DFT results

hydroxylated β-Ga2O3(010) surface with 5.8 terminal and 5.8 bridging OH groups per nm², surface O atom (bonded to 4 Ga; 3.3 Å below the surface's top heavy atom; one of 4 alike) by r²SCAN+rVV10 → shortest O-Ga bond distance 1.84 angstrom, longest O–Ga bond length 2.11 angstrom